First-principles data

When adsorbed AlCl2 on Co(0001) is calculated with r2SCAN+rVV10//rev-vdW-DF2 (remark: the same calculation in rev-vdW-DF2 missed its lab check; some starts fell apart, so it may be short-lived), the formation energy referenced to solid Al and gas-phase HCl and H2 is -3.65 eV.